With DFT-r2SCAN, we obtain for Ca₂CoRhSn₄ (100) (Amm2) (half a plane of Sn termination above Sn and CaCo) a WF of 4.43 eV.

Calculations on Mg₉Si₅ (101̄0) (P6₃/m) (2 Mg termination above Mg₃Si₃) with DFT-r2SCAN yield a WF of 3.73 eV.

With DFT-r2SCAN, we obtain for Sr₂Ru₂Ge₂N (201̄) (C2/m) (half a plane of N termination above Sr) a WF of 2.76 eV.

With DFT-r2SCAN, we obtain for TbIrIn (112̄1) (P6̄2m) (2 Ir termination above 2 Tb) a WF of 3.74 eV.

Calculations on the (103) surface of SrPd2Si2 (I4/mmm) (ending in Pd over Si) with DFT-r2SCAN yield a WF of 3.48 eV.

Calculations on Ni₃Sn₄ (011̄2) (R3̄m) (Sn termination above Sn) with DFT-r2SCAN yield a WF of 4.28 eV.

With DFT-r2SCAN, we obtain for DyCu₂Ge₂ (001) (I4/mmm) (half a plane of Dy termination above Ge) a WF of 3.25 eV.

Calculations on Hf₂TiPd₄As₄ (101̄) (Pm) (half a plane of As termination above Pd) with DFT-r2SCAN yield a WF of 4.69 eV.